Computed values

| crystal | system | theory | remark | result |
|---|---|---|---|---|
| Si(111) with a full monolayer of OH groups in on-top sites | band of the bend of OH bonded to Si (mixed with the motion of the slab's own bonds; Si-O stretch of OH bonded to Si; 8 modes per cell) at the reacting site before the step O-H* + HfCl4 → O-HfCl3* + HCl, 1.2 nm² supercell | r2SCAN+rVV10 | not checked against measurements; an idealized termination | surface-normal component of the infrared intensity per cell 270 km/mol |
| α-cristobalite SiO2(101) with 4.9 single silanols per nm² | band of the O-H stretch of hydrogen-bonded OH bonded to Si (one mode per cell) at the reacting site before the step B-O-H* + Hf(NMe2)4 → B-O-Hf(NMe2)3* + HNMe2 (earlier: BCl3 binds at O-H and loses Cl as HCl, then H2O replaces the grafted group's Cl with OH, releasing HCl (twice)), 1.6 nm² cell | DFT (PBEsol) | not checked against measurements | surface-normal component of the infrared intensity per cell 66 km/mol |
| pristine Ru(0001) | band of the antisymmetric Ti-Cl stretch of Cl bonded to Ru and Ti (one mode per cell) at the reacting site before the step TiCl3* → TiCl2* + Cl* (earlier: TiCl4 dissociates at its bond to Cl), 1.0 nm² supercell | rev-vdW-DF2 | not checked against measurements | surface-normal component of the infrared intensity per cell 0.4 km/mol |
| β-Si3N4(0001) with NH2 and NH coverages of 6.0 and 6.0 nm⁻² | band of the symmetric N-H stretch of hydrogen-bonded NH2 bonded to Hf and Si (one mode per cell) at the reacting site before the step N-HfCl3* + N2H4 → N-HfCl2(NHNH2)* + HCl (earlier: HfCl4 binds at N-H and loses Cl as HCl), 1.5 nm² supercell | r2SCAN+rVV10 | not checked against measurements | surface-normal component of the infrared intensity per cell 11 km/mol |
| amorphous InGaZnO4 slab bearing 6.9 OH per square nanometer of surface | band of the umbrella of CH3 bonded to Sn (3 modes per cell) at the reacting site before the step O-SnMe3* + H2O → O-SnMe2(OH)* + CH4 (earlier: SnMe4 binds at O-H and loses Me as CH4), 1.2 nm² supercell | DFT (PBEsol) | not checked against measurements; one small patch, and a learned potential made the glass; rough, from few k-points | infrared intensity per cell, sum of the two in-plane polarizations 14 km/mol |
| pristine Mo(110) | band of the bend of CH bonded to two C and two Mo (mixed with the C-C stretch of C bonded to three C and Mo; one mode per cell) at the reacting site after the step Pt(MeCp)Me3 → Pt(MeCp)Me2* + Me*, 1.1 nm² supercell | r2SCAN+rVV10 | not checked against measurements; other bonds also changed, which the equation doesn't show; the product may have lower forms | surface-normal component of the infrared intensity per cell 0.2 km/mol |
| m-HfO2(001), aminated, with bridging NH2 and bridging OH densities of 3.8 and 3.8 per nm² respectively | band of the O-H stretch of hydrogen-bonded OH bonded to three Hf (one mode per cell) at the reacting site after the step N-H* + HfCl4 → N-HfCl3* + HCl, 1.1 nm² supercell | DFT (PBEsol) | not checked against measurements; the product may have lower forms | surface-normal component of the infrared intensity per cell 2.8 km/mol |